tetragonal VMo2B2 (P4/mbm) | SCAN | average volume per atom: 10.8 Å³ per atom
monoclinic PdGeS3 (C2/m) | optB88-vdW | formation enthalpy: -0.50 eV per atom
trigonal Ca2AsH (P-3m1) | HSE06 | frequency of the lowest Γ-point optical mode (negative values denote imaginary frequencies): -502.8 cm^-1
AgZnGa6 (P4/mmm) | r2SCAN | formation enthalpy: 0.13 eV per atom
tetragonal Cu2TlAlS4 (I-42m) | HSE06 | formation enthalpy: -0.65 eV per atom
hexagonal MgTi4SnC2 (P-6m2) | rev-vdW-DF2 (remark: doubtful: it includes the strain energy of another functional's geometry) | formation enthalpy: -0.66 eV per atom
hexagonal TaVN2 (P-6) | PET-OMat-S (machine-learned potential) | B0: 302 GPa
tetragonal PdAuAgIn (I-4m2) | HISS (remark: without LO-TO splitting) | highest-frequency Γ mode without LO–TO splitting: 163 cm^-1
tetragonal NaTaAs2 (I-42d) | r2SCAN | electron band mass: 0.81 m₀
PtCo2Cu3 (P-6m2) | MACE-MPA-0 (machine-learned potential) | frequency of the lowest Γ-point optical mode (negative values denote imaginary frequencies): 42.54 cm^-1
rhombohedral TlAlPAs (R3m) | r2SCAN (remark: without LO-TO splitting) | highest-frequency Γ mode without LO–TO splitting: 431 cm^-1
cubic SnF3 (Fm-3m) | WC | formation enthalpy: -2.40 eV per atom
trigonal ZrHf2S2Se4 (P-3m1) | HISS | calculated bandgap: 1.25 eV
Cu4ZnGe2 (P4/mmm) | r2SCAN | formation enthalpy: 0.09 eV per atom
Sr2Ca4GeO8 (I4/mmm) | r2SCAN+D3(BJ)-ATM (remark: doubtful: it includes the strain energy of another functional's geometry) | formation enthalpy: -2.89 eV per atom
monoclinic HfMoSn2S8 (C2/m), 1 GPa | PET-OMat-S (machine-learned potential) (remark: without LO-TO splitting) | highest-frequency Γ mode without LO–TO splitting: 329 cm^-1